According to r2SCAN, for the best-conducting or the mean polarisation, Ga2PdLi (No. 225) (remark: above a zero of ε1 at 2.07 eV that is too damped to count) has an energy of the lowest plasmon for the best-conducting or the mean polarisation of 13.66 eV. According to PBEsol, for the best-conducting or the mean polarisation, Mg5HfAl2B4 (P-6m2) (wavelength: 532, thickness: 10) has an energy of the lowest plasmon for the best-conducting or the mean polarisation of 15.97 eV. At the r2SCAN, for the best-conducting or the mean polarisation level, beta-diniobium carbide (No. 162) (remark: above a zero of ε1 at 1.21 eV that is too damped to count) shows an energy of the lowest plasmon for the best-conducting or the mean polarisation of 21.80 eV. According to r2SCAN+rVV10, for the best-conducting or the mean polarisation, Th2SbAsN2 (No. 115) has an energy of the lowest plasmon for the best-conducting or the mean polarisation of 14.58 eV. According to r2SCAN, for the best-conducting or the mean polarisation, Zr2CSb (P63/mmc) (remark: above a zero of ε1 at 2.51 eV that is too damped to count) has an energy of the lowest plasmon for the best-conducting or the mean polarisation of 18.24 eV. According to r2SCAN, for the best-conducting or the mean polarisation, PbPd4As3 (No. 44) (remark: above a zero of ε1 at 8.96 eV that is too damped to count) has an energy of the lowest plasmon for the best-conducting or the mean polarisation of 16.67 eV. According to r2SCAN+rVV10, for the best-conducting or the mean polarisation, ZrHCl (R-3m) has an energy of the lowest plasmon for the best-conducting or the mean polarisation of 4.30 eV. According to r2SCAN, for the best-conducting or the mean polarisation, AgSn5Sb3P (R3m) has an energy of the lowest plasmon for the best-conducting or the mean polarisation of 14.89 eV. According to r2SCAN, for the best-conducting or the mean polarisation, AlNiYSi (No. 63) has an energy of the lowest plasmon for the best-conducting or the mean polarisation of 15.73 eV. According to PBEsol, for the best-conducting or the mean polarisation, TiScB2Cl2 (No. 156) (wavelength: 633, thickness: 10) has an energy of the lowest plasmon for the best-conducting or the mean polarisation of 21.32 eV and a photon energy at which transitions between bands give an ε2 of 1 for the best-conducting or the mean polarisation of 0.56 eV. At the PBEsol, for the best-conducting or the mean polarisation level, Na2Sr2Hg (P4/mmm) (wavelength: 633, thickness: 10) shows an energy of the lowest plasmon for the best-conducting or the mean polarisation of 4.33 eV. At the r2SCAN+rVV10, for the best-conducting or the mean polarisation level, PdBr2F (No. 71) shows an energy of the lowest plasmon for the best-conducting or the mean polarisation of 3.37 eV.